According to PET-MAD-S 1.6 (machine-learned potential), the (11-20) facet of KScSe2 [R3m] (17.7 Å film) has a surface energy γ of 0.5 J/m².
According to r²SCAN, the (001) facet of pyroxene-type iron metagermanate (10.0 Å film) has a maximum spin magnetic moment on a single atom of 3.541 Bohr magnetons.
At the r²SCAN level, FeAl3Si2 [I4cm] shows a lattice parameter along the a axis of 6.018 Å and a unit cell dimension c of 9.470 Å.
At the SOGGA level, ordered Hf0.5Ti0.5SSe [P2/m] shows a DOS within ~0.4 eV of E_F of 0.211 states/eV per atom.
At the MACE-MPA-0 (machine-learned potential) level, Lu2SnGeO7 [Imma] shows a volume per atom of 12 Å³/atom.
According to r²SCAN+SOC, a Lu substitutional on Sc in Sc3Ir2Ga3 [P31m] (1 in 9) (remark: doubtful: it includes the strain energy of another functional's geometry) has a substitution energy of 0.1 eV.
At the vdW-DF-C09 level, a Ge substitutional on As in ordered AlP0.5As0.5 [P-6m2] (1 in 9) shows a DOS within ~0.4 eV of E_F of 0.213 states/eV per atom.
According to HSE, a slab cut parallel to the (101) plane of V5W4Ru (about 9 Å thick ({510} on the underlying cubic axes), with Ta for the outermost V) has a work function φ of 3.8 eV.